Al2Mo (P4/mmm), ε_biax = -1.5% in the (001) plane / PET-OMat-S (machine-learned potential) / volume 18.8 Å3/atom
BC2As (Pmm2), +2% biaxial strain in the (100) plane / LDA / volume 9.3 Å3/atom